{"compound": "monoclinic Li3 Ni4 O8 Sb1", "space_group": "C2/m", "method": "DFT-HSE06", "E_form [eV per atom]": -1.67}
{"compound": "hexagonal Ni1 S6 Ta3", "space_group": "P6322", "method": "DFT-r2SCAN", "E_form [eV per atom]": -1.15}
{"compound": "orthorhombic Mg2 S1 Se2 Zn1", "space_group": "Cmc21", "method": "DFT-r2SCAN", "E_form [eV per atom]": -1.30}
{"compound": "tetragonal Nb5Ge3", "method": "DFT-r2SCAN", "E_form [eV per atom]": -0.54}
{"compound": "Li2PtIn8", "space_group": "P4/mmm", "method": "DFT-r2SCAN", "E_form [eV per atom]": -0.30}
{"compound": "pseudobrookite Ga2TiO5", "method": "DFT-r2SCAN", "E_form [eV per atom]": -2.51}
{"compound": "tetragonal P2 Pd2 Pr1", "space_group": "I4/mmm", "method": "DFT-r2SCAN", "E_form [eV per atom]": -1.05}
{"compound": "merwinite (Ca3MgSi2O8)", "method": "DFT-r2SCAN", "E_form [eV per atom]": -3.25, "expt.": "formation enthalpy = -4536.2 kJ/mol (merwinite, 298.15 K)"}
{"compound": "triclinic Fe2 O14 P4 Sr1", "space_group": "P-1", "method": "r²SCAN+U", "E_form [eV per atom]": -2.49}
{"compound": "trigonal Cl6 In1 Na3", "space_group": "P-31c", "method": "r²SCAN+rVV10", "E_form [eV per atom]": -1.88}
{"compound": "half-Heusler ScNiSb", "method": "DFT-r2SCAN", "E_form [eV per atom]": -0.99}
{"compound": "orthorhombic Sc7 Tl3", "space_group": "Cmmm", "method": "DFT-r2SCAN", "E_form [eV per atom]": -0.27}
{"compound": "rhombohedral Ga3 Se1", "space_group": "R-3m", "method": "DFT-r2SCAN", "E_form [eV per atom]": -0.12}
{"compound": "orthorhombic O6 Sn2 Ti1", "space_group": "Pbcn", "system": "no spin", "method": "DFT-r2SCAN", "E_form [eV per atom]": -2.33}
{"compound": "antiperovskite Co3ZnC", "method": "DFT-r2SCAN", "E_form [eV per atom]": 0.11}
{"compound": "Ta3BC2", "space_group": "Cmcm", "method": "DFT-r2SCAN", "E_form [eV per atom]": -0.75}
{"compound": "KZn4P3", "space_group": "R-3m", "method": "LAK", "E_form [eV per atom]": -0.47}
{"compound": "tetragonal B1 Ba1 Ru1", "space_group": "P4/nmm", "method": "vdW-DF3-opt2", "E_form [eV per atom]": -0.21}
{"compound": "tetragonal Ca1 In7 Pt2", "space_group": "I4/mmm", "method": "r²SCAN+rVV10", "E_form [eV per atom]": -0.53}
{"compound": "monoclinic F6 Mo1 V1", "space_group": "C2/m", "method": "DFT-r2SCAN", "E_form [eV per atom]": -2.96}
{"compound": "MgNi2O4", "space_group": "I41/amd", "method": "DFT-HSE06", "E_form [eV per atom]": -1.59}
{"compound": "CaMgNi4", "space_group": "F-43m", "method": "DFT-r2SCAN", "E_form [eV per atom]": -0.14}
{"compound": "Sc6Bi5Te", "space_group": "C2/m", "method": "DFT-r2SCAN", "E_form [eV per atom]": -0.93}
{"compound": "Mg4Te3Se", "space_group": "Pm-3m", "method": "DFT-r2SCAN", "E_form [eV per atom]": -1.07}